Calculated properties

1. amorphous SiO2 with 4.1 Si-CH3 groups/nm²: r²SCAN ΔSCF on r²SCAN+rVV10 geometries (remark: its lab check passed, but had no case like this; one small patch, and a learned potential made the glass) binding energy E_b of the 2p3/2 level of interior silicon approximately 5 Å deep (with respect to the vacuum level, aligned to one measured peak) 108.09 eV, binding energy E_b of the 1s level of interior oxygen approximately 5 Å deep (with respect to the vacuum level, aligned to one measured peak) 537.34 eV
2. clean (100) surface of silicon with p(2×2) ordering of buckled dimers, surface Si atom (bonded to 3 Si, and to Pt of the adsorbate; 0.2 Å below the adsorbate-free surface's top heavy atom) beside reacted Pt(MeCp)Me3 (split into C8H13Pt (on Si) and CH3 (on Si)), θ = 0.85 nm⁻²: PBEsol ΔSCF on r²SCAN+rVV10 geometries (remark: its lab check passed, but had no case like this; other products may be lower) Si 2p3/2 core ionization energy (relative to the vacuum level of the surface with no adsorbate, calibrated using one experimental peak) 103.90 eV, binding energy offset of the silicon 2p3/2 photoemission peak from the substrate's own peak -0.44 eV